Simulation summary

Crystal; System; Functional; Effective coordination number of Zn; Mean bond length of Zn [Å]; Effective coordination number of Ca; Mean bond length of Ca [Å]; Effective coordination number of S; Mean bond length of S [Å]
wurtzite ZnS with 41.7% Ca on the cation sublattice; stress-free, one quasi-random Zn28Ca20S48 cell; r2SCAN+rVV10; 3.8; 2.351; 4.5; 2.722; 3.5; 2.438